{"formula": "short-circuited metal-ferroelectric-metal capacitor of P4mm BaTiO3(001) with SrO-terminated SrRuO3(001) as the metal", "case": "ferroelectric thickness 25 cation layers, TiO2 terminal planes, cubic perovskite SrRuO3 contacts strained to match the film, ideally abrupt interfaces, one domain", "xc": "spin-polarized r2SCAN+rVV10 on geometries relaxed without spin", "remark": "the same calculation in r2SCAN+rVV10 missed its lab check; a band edge is near the Fermi level in r2SCAN+rVV10, so carriers may spill into the film; includes any change in the interface's bonding", "change in the interfacial barrier E_C − E_F on ferroelectric switching (P away from minus toward the electrode) [eV]": 0.93}
{"formula": "ferroelectric o-phase (Pca21) Hf0.5Zr0.5O2 (001) layer between two grounded B-terminated ZrB2 (0001) contacts", "case": "ferroelectric: ordered alloy, 8 cation layers, single domain, electrodes: AlB2-type ZrB2 strained to the ferroelectric, interfaces: abrupt, polarization reference: cubic fluorite", "xc": "LDA on r2SCAN+rVV10 geometries", "remark": "the same calculation in r2SCAN+rVV10 missed its lab check; includes any change in the interface's bonding", "change in the interfacial barrier E_C − E_F on ferroelectric switching (P away from minus toward the electrode) [eV]": -0.35}
{"formula": "short-circuited CoSi2(111)/ZnO(0001)/CoSi2(111) capacitor with a wurtzite film and Si-terminated electrodes", "case": "monodomain film of 8 cation layers, CoSi2 in the fluorite structure strained to match it, abrupt interfaces", "xc": "PBEsol with a finer k-mesh on r2SCAN+rVV10 geometries", "remark": "the same calculation in r2SCAN+rVV10 missed its lab check; an electrode reconstructed; carriers spilled into the film in r2SCAN+rVV10, so barriers and fields reflect a pinned band edge, not the interface; includes any change in the interface's bonding", "change in the interfacial barrier E_C − E_F on ferroelectric switching (P away from minus toward the electrode) [eV]": -0.89}
{"formula": "wurtzite Al0.67Sc0.33N(0001) film sandwiched between two Al(111) electrodes under short-circuit boundary conditions", "case": "8 cation planes thick, ordered alloy with zigzag chains of the rarer cation, fcc Al strained to fit the film, abrupt single-domain model, with 1/3 N removed for each outermost cation at its top interface, at the bottom electrode", "xc": "LDA on r2SCAN+rVV10 geometries", "remark": "the same calculation in r2SCAN+rVV10 missed its lab check; an electrode reconstructed; a band edge may be pinned at the Fermi level; includes any change in the interface's bonding", "change in the interfacial barrier E_C − E_F on ferroelectric switching (P away from minus toward the electrode) [eV]": -0.20}
{"formula": "a shorted capacitor of tetragonal (P4mm) BaTiO3 (001) between TiN(001) electrodes", "case": "17 cation planes thick, ending in BaO, rock-salt TiN strained to fit the film, abrupt single-domain model", "xc": "r2SCAN+rVV10", "remark": "this method missed its lab check; the electrode is strained by up to 6.1%; carriers spilled into the film in r2SCAN+rVV10, so barriers and fields reflect a pinned band edge, not the interface; includes any change in the interface's bonding", "change in the interfacial barrier E_C − E_F on ferroelectric switching (P away from minus toward the electrode) [eV]": -0.47, "n-type Schottky barrier shift for P away from the electrode relative to P toward it, rescaled to a thick ferroelectric layer [eV]": -0.43, "effective screening length of the metal–ferroelectric interface [Å]": -0.055}
{"formula": "(001)-oriented polar orthorhombic Hf0.5Zr0.5O2 (space group Pca2_1) between short-circuited (110)-oriented tungsten electrodes", "case": "8 cation planes thick, ordered alloy, bcc W strained to fit the film, abrupt single-domain model, polarization counted from cubic fluorite, with W in place of all the outermost cations and 1 O added for each outermost cation at its top interface, at the bottom electrode", "xc": "r2SCAN+rVV10", "remark": "this method missed its lab check; includes any change in the interface's bonding", "change in the interfacial barrier E_C − E_F on ferroelectric switching (P away from minus toward the electrode) [eV]": -0.45, "n-type Schottky barrier shift for P away from the electrode relative to P toward it, rescaled to a thick ferroelectric layer [eV]": -0.47, "effective screening length of the metal–ferroelectric interface [Å]": -0.038}
{"formula": "wurtzite GaN(0001) film sandwiched between two Al(111) electrodes under short-circuit boundary conditions", "case": "8 cation planes thick, fcc Al strained to fit the film, single domain", "xc": "PBEsol with a finer k-mesh on r2SCAN+rVV10 geometries", "remark": "the same calculation in r2SCAN+rVV10 missed its lab check; an electrode reconstructed; an interface reacted; sensitive to the k-mesh; includes any change in the interface's bonding", "change in the interfacial barrier E_C − E_F on ferroelectric switching (P away from minus toward the electrode) [eV]": -0.02}
{"formula": "short-circuited metal-ferroelectric-metal capacitor of P4mm PbZr0.5Ti0.5O3(001) with SrO-terminated SrMoO3(001) as the metal", "case": "17 cation planes thick, ending in (Zr,Ti)O2, ordered alloy, cubic perovskite SrMoO3 strained to fit the film, abrupt single-domain model", "xc": "RPBE on r2SCAN+rVV10 geometries", "remark": "the same calculation in r2SCAN+rVV10 missed its lab check; carriers spilled into the film in r2SCAN+rVV10, so barriers and fields reflect a pinned band edge, not the interface; includes any change in the interface's bonding", "change in the interfacial barrier E_C − E_F on ferroelectric switching (P away from minus toward the electrode) [eV]": 1.63}
{"formula": "polar Pca2_1 Hf0.5Zr0.5O2(001) slab between two TiN(110) electrodes held at the same potential", "case": "8 cation layers, ordered alloy, rock-salt TiN strained to match the film, abrupt interfaces, single domain, polarization referenced to cubic fluorite", "xc": "PBEsol on r2SCAN+rVV10 geometries", "remark": "the same calculation in r2SCAN+rVV10 missed its lab check; includes any change in the interface's bonding", "change in the interfacial barrier E_C − E_F on ferroelectric switching (P away from minus toward the electrode) [eV]": 1.04}
{"formula": "a shorted capacitor of wurtzite Al0.75Y0.25N (0001) between Si-ended NiSi2(111) electrodes", "case": "8 cation planes thick, ordered alloy with zigzag chains of the rarer cation, fluorite-type NiSi2 strained to fit the film, abrupt single-domain model", "xc": "PBEsol on r2SCAN+rVV10 geometries", "remark": "the same calculation in r2SCAN+rVV10 missed its lab check; includes any change in the interface's bonding", "change in the interfacial barrier E_C − E_F on ferroelectric switching (P away from minus toward the electrode) [eV]": 0.32}
{"formula": "wurtzite-structured AlN(0001) thin film with zirconium-terminated ZrB2(0001) top and bottom electrodes shorted together", "case": "8-cation-layer film, ZrB2 electrodes (AlB2 structure) strained to the film's lattice, monodomain, sharp interfaces", "xc": "PBEsol with a finer k-mesh on r2SCAN+rVV10 geometries", "remark": "the same calculation in r2SCAN+rVV10 missed its lab check; includes any change in the interface's bonding", "change in the interfacial barrier E_C − E_F on ferroelectric switching (P away from minus toward the electrode) [eV]": -2.08}
{"formula": "(001)-oriented polar orthorhombic Hf0.5Zr0.5O2 (space group Pca2_1) between short-circuited (110)-oriented molybdenum electrodes", "case": "8 cation planes thick, ordered alloy, bcc Mo strained to fit the film, abrupt single-domain model, polarization counted from cubic fluorite, with 1/2 H added for each outermost cation at its top interface, at the top electrode", "xc": "PBEsol with a finer k-mesh on r2SCAN+rVV10 geometries", "remark": "the same calculation in r2SCAN+rVV10 missed its lab check; includes any change in the interface's bonding", "change in the interfacial barrier E_C − E_F on ferroelectric switching (P away from minus toward the electrode) [eV]": -0.23}